Simulation summary

An O atom (bonded to 3 Ga; 3.22 Å from the defect) at an O vacancy (charge 0; the missing O was bonded to 4 Ga; nearest metals Ga at 1.3 Å, Ga at 1.6 Å, Ga at 2.3 Å, Ga at 2.3 Å and Ga at 3.4 Å) in amorphous In-Ga-O with In:Ga = 1:5 was studied in LAK on r²SCAN geometries (remark: such values missed their lab check; a learned potential made the glass), where its ¹⁷O quadrupolar coupling constant C_Q equals 5.50 MHz.
An O atom (bonded to 3 In and 1 Zn; 2.89 Å from the defect) at an O vacancy holding one H (charge +1; as H on metal; the missing O was bonded to 1 In, 1 Ga and 1 Zn; nearest metals Ga at 1.8 Å, In at 2.1 Å, Zn at 2.4 Å, In at 3.2 Å and Zn at 3.3 Å) in In-Ga-Zn oxide (amorphous, 4:2:3 metal atomic ratio) was studied in HSE06 on r²SCAN geometries (remark: such values missed their lab check; a learned potential made the glass), where its ¹⁷O quadrupolar coupling constant C_Q equals -1.42 MHz.
Within HSE06 on r²SCAN geometries, an O atom (bonded to 3 In and 1 Ga; 3.86 Å from the defect) at interstitial H (charge -1; as H on metal; nearest metals Zn at 1.8 Å, In at 1.9 Å, Ga at 2.9 Å, Zn at 3.1 Å and In at 3.1 Å) in In-Ga-Zn oxide (amorphous, 3:2:1 metal atomic ratio) (remark: such values missed their lab check; a learned potential made the glass; usually not the lowest form at this charge) is found to have a ¹⁷O quadrupolar coupling constant C_Q of 3.03 MHz.
An O atom (bonded to 1 In, 1 Ga and 1 Zn; to 2 In, 1 Ga and 1 Zn without the defect; 3.42 Å from the defect) at an O vacancy holding one H (charge -1; as H on metal; the missing O was bonded to 1 In, 1 Ga and 1 Zn; nearest metals In at 2.2 Å, In at 2.6 Å, Ga at 3.3 Å, Zn at 3.6 Å and Ga at 3.8 Å) in amorphous In-Ga-Zn oxide (In:Ga:Zn = 2:1:1) was studied in HSE06 on r²SCAN geometries (remark: such values missed their lab check; a learned potential made the glass; it may ionize in a larger cell; metals trap two of the electrons, and in HSE06 such forms are almost never as stable as charge +1; includes a lasting rearrangement of the glass), where its ¹⁷O quadrupolar coupling constant C_Q equals 3.49 MHz.
An O atom (bonded to 3 Ga; 3.77 Å from the defect) at interstitial H (charge -1; as a hydroxyl; nearest metals Ga at 2.4 Å, Zn at 2.5 Å, In at 3.1 Å, Ga at 3.4 Å and Zn at 3.7 Å) in In-Ga-Zn oxide (amorphous, 1:3:2 metal atomic ratio) was studied in r²SCAN (remark: such values missed their lab check; a learned potential made the glass; it may ionize in a larger cell; metals trap two of the electrons, and in HSE06 such forms are almost never as stable as charge +1), where its ¹⁷O quadrupolar coupling constant C_Q equals 5.85 MHz and its quadrupole asymmetry parameter η equals 0.20.
An O atom (bonded to 3 In at 2.07 to 2.16 Å) in am-In2O3 (defect-free, quenched sample 2) was studied in r²SCAN with semicore states (remark: such values missed their lab check; a learned potential made the glass), where its ¹⁷O quadrupolar coupling constant C_Q equals 3.86 MHz.
An O atom (bonded to 3 Ga at 1.86 to 1.92 Å) (the 2nd highest in coupling of 3 such) in amorphous Ga-Zn oxide (Ga:Zn = 2:1) (defect-free, quenched sample 1) was studied in r²SCAN (remark: such values missed their lab check; a learned potential made the glass), where its ¹⁷O quadrupolar coupling constant C_Q equals 6.11 MHz and its quadrupole asymmetry parameter η equals 0.32.
An O atom (bonded to 2 Ga and 2 Zn at 1.87 to 2.28 Å) in In-Ga-Zn oxide (amorphous, 2:3:1 metal atomic ratio) (defect-free, quenched sample 1) was studied in LAK on r²SCAN geometries (remark: such values missed their lab check; a learned potential made the glass), where its ¹⁷O quadrupolar coupling constant C_Q equals 3.55 MHz.
Within r²SCAN, an O atom (bonded to 3 Ga at 1.87 to 1.97 Å) in amorphous Ga2O3 (defect-free, quenched sample 3) (remark: such values missed their lab check; a learned potential made the glass) is found to have a ¹⁷O quadrupolar coupling constant C_Q of 5.79 MHz and a quadrupole asymmetry parameter η of 0.86.
Within LAK on r²SCAN geometries, an O atom (bonded to 1 In, 1 Ga and 2 Zn; 3.10 Å from the defect) at interstitial H (charge -1; as a hydroxyl; nearest metals Ga at 2.6 Å, Zn at 2.6 Å, Zn at 2.7 Å, In at 3.0 Å and Ga at 3.2 Å) in am-InGaZnO4 (remark: such values missed their lab check; a learned potential made the glass; it may ionize in a larger cell; metals trap two of the electrons, and in HSE06 such forms are almost never as stable as charge +1; includes a lasting rearrangement of the glass) is found to have a ¹⁷O quadrupolar coupling constant C_Q of -2.63 MHz.
An O atom (bonded to 2 In and 1 Ga; 3.90 Å from the defect) at interstitial H (charge -1; as a hydroxyl; nearest metals Zn at 2.3 Å, Zn at 2.4 Å, Zn at 2.5 Å, In at 2.5 Å and Zn at 2.7 Å) in In-Ga-Zn oxide (amorphous, 2:1:3 metal atomic ratio) was studied in r²SCAN (remark: such values missed their lab check; a learned potential made the glass; it may ionize in a larger cell; metals trap two of the electrons, and in HSE06 such forms are almost never as stable as charge +1; includes a lasting rearrangement of the glass), where its ¹⁷O quadrupolar coupling constant C_Q equals 5.10 MHz and its quadrupole asymmetry parameter η equals 0.44.
Within r²SCAN with semicore states, an O atom (bonded to 3 In and 1 Zn at 2.10 to 2.34 Å) in In-Ga-Zn oxide (amorphous, 4:1:1 metal atomic ratio) (defect-free, quenched sample 4) (remark: such values missed their lab check; a learned potential made the glass) is found to have a ¹⁷O quadrupolar coupling constant C_Q of -4.22 MHz.